With RPBE, we obtain for Ag self-diffusion in bulk fcc Ag (remark: the same calculation in r2SCAN missed its lab check) a migration barrier of the Ag vacancy of 0.52 eV and a migration barrier of the Ag self-interstitial of 0.07 eV.